Q: What does r2SCAN give for CsNb4O10 (#14)?
A: The ρ is 4.14 g cm⁻³, the energy relative to competing phases is 26 meV/atom, the atomisation energy per atom is 6.48 eV per atom and the D(EF) is 0.15 per eV per atom.

Q: What does G0W0 from r²SCAN (with r²SCAN's spin-orbit coupling added) give for BeGeAs2 (#92)?
A: The minimum vertical band gap from one-shot GW with spin-orbit coupling is 1.48 eV and the calculated Eg,dir − Eg (G0W0+SOC) is 0.43 eV.

Q: What does r2SCAN give for Li12Mg5Zn4S15 (#44)?
A: The shear modulus μ is 31 GPa and the E-modulus is 77 GPa.

Q: What does OFR2 give for Fe3Zn (#225)?
A: The largest site-resolved magnetic moment is 2.57 μ_B, the magnetic polarization J is 1.80 T, the absolute DOS spin polarization at EF is 57 % and the energetic preference for ferromagnetism over the lowest-lying alternative ordering is 83 meV per magnetic atom.

Task: estimate the r2SCAN result for a (001) slab of HfZr2Ge (#86).
Answer: work function φ 4.1 eV

Task: estimate the r²SCAN+U result for WMoO6 (P2/m).
Answer: E_f -2.0 eV per atom

Task: estimate the r2SCAN result for MoB2O6 (#13).
Answer: calculated band gap 2.5 eV

Task: estimate the r²SCAN+U result for CuCo5Au6O12 (P-31m).
Answer: largest site-resolved magnetic moment 0.89 μ_B and absolute DOS spin polarization at EF 19 %

Task: estimate the rev-vdW-DF2 result for Mo2Te3 (C2/m).
Answer: cell volume per atom 25 Å3/atom

Q: What does r²SCAN+rVV10 give for Na3AlTe3 (#14)?
A: The shear modulus μ is 8 GPa and the E-modulus is 22 GPa.

Q: What does r2SCAN give for Mn2Fe3GeSi2 (#63)?
A: The cell volume per atom is 12 Å3/atom.

Q: What does r2SCAN give for Cs4Ta7Se14 (Pm)?
A: The shear modulus μ is 23 GPa and the E-modulus is 60 GPa.

Q: What does r²SCAN+rVV10 give for a (103) slab of Ca3TeSe2 (#59)?
A: The γ_surf is 0.5 J m⁻².

Task: estimate the r2SCAN result for the (21-30) surface of SmPd2Pb (P63/mmc).
Answer: γ_surf 1.1 J m⁻²

Task: estimate the HSE06 result for wurtzite GeC (P63mc).
Answer: calculated band gap 3.3 eV

Task: estimate the r²SCAN+U result for Fe2CrV3O12 (#2).
Answer: calculated smallest valence-to-conduction band separation at the same k-point 2.00 eV

Q: What does r²SCAN+rVV10 give for beryllium fluoride (#12)?
A: The ρ is 1.73 g cm⁻³, the energy relative to competing phases is 28 meV/atom and the atomisation energy per atom is 5.38 eV per atom.
Experiment gives BeF2 (amorphous, vitreous) a density of 2 g/cm³. Experiment gives BeF2 (phase not stated) a cohesive energy of 1502 kJ/mol (atomization energy of the solid, per formula unit).

Task: estimate the r2SCAN result for thorium pyrophosphate (#19).
Answer: cell volume per atom 17 Å3/atom

Q: What does r2SCAN give for a (100) slab of La2Te2O7 (#227) (remark: perhaps lowered by a distortion)?
A: The γ_surf is 0.3 J m⁻².

Task: estimate the r2SCAN result for Na8Ta9N18 (#162).
Answer: E_f -1.1 eV per atom

Q: What does r²SCAN+rVV10 give for Tl8RuP7O16F16 (#38)?
A: The E_f is -2.2 eV per atom.

Task: estimate the r2SCAN result for Al4W5ReN12 (#38).
Answer: bulk modulus B 298 GPa

Task: estimate the r2SCAN result for the H_i defect in Sc5RhPd3Cu (#129).
Answer: Eb of one added H atom 1.08 eV, ΔV_rel(H_i) 1.4 Å3 and M_tot(host cell + one H atom) − M_tot(host cell) 0.75 μ_B

Q: What does r²SCAN+rVV10, without spin-orbit coupling, averaged at 300 K, over all directions give for Mg3ZnSe4 (I-42m)?
A: The ⟨mh*⟩ is 1.12 mₑ.

Task: estimate the r2SCAN result for the neutral V_N defect in CmHf6N9 (#148) (N-rich).
Answer: E_f 4.1 eV

Task: estimate the r2SCAN result for GaAl3O6 (#148).
Answer: ρ 4.66 g cm⁻³, energy relative to competing phases 13 meV/atom and atomisation energy per atom 6.06 eV per atom

Q: What does r²SCAN, against HSE06's band edges give for the Be_Al defect in Cs3RbTlAl3S8 (#2)?
A: The deepest defect level measured from the nearest band edge is 1.30 eV and the acceptor ionization energy ΔEA from the valence band edge is 1.30 eV.

Task: estimate the r²SCAN+rVV10 result for Pb8Tb18TiI18 (#8) (remark: 4f moments left out).
Answer: largest site-resolved magnetic moment 2.04 μ_B, magnetic polarization J 0.00 T, absolute DOS spin polarization at EF 0.00 % and energetic preference for ferromagnetism over the lowest-lying alternative ordering -14 meV per magnetic atom

Q: What does r2SCAN give for the neutral V_O defect in Ni2W4O11Te2 (#139)?
A: The vacancy-induced Δμ_tot is 2.23 μ_B.

Task: estimate the r2SCAN result for LaNb8O14 (#55).
Answer: net spin moment 0.0 μB per atom

Task: estimate the r²SCAN+rVV10 result for a (010) slab of K2MgSe2 (#72).
Answer: γ_surf 0.3 J m⁻²

Task: estimate the r²SCAN+rVV10 result for Li2ZnGeSe4 (#82).
Answer: shear modulus μ 18 GPa and E-modulus 46 GPa